Calculated properties

crystal; symmetry; case; experimental value; method; result
CaInBr3; R3m; on the lattice of CaInCl3; -; r2SCAN meta-GGA; "G_Hill 10.94 GPa; Young's modulus (Voigt–Reuss–Hill average) 29.92 GPa; elastic stiffness constant C11 53.93 GPa; elastic stiffness constant C12 28.12 GPa; elastic stiffness constant C13 33.35 GPa"
W; Fd-3m; +1.5% biaxial strain in the (001) plane; unstrained W (phase not stated): band gap = 0 eV (a metal, no gap); MN12-SX; theoretical E_g 0.00 eV
Mg6S5Se; C2/m; -; -; HSE06 hybrid DFT; ΔE_f -1.53 eV/atom
trigonal S; P3221, trigonal; -; S (Fddd): band gap = 2.6 eV (300 K); DFT-LDA; theoretical E_g 1.84 eV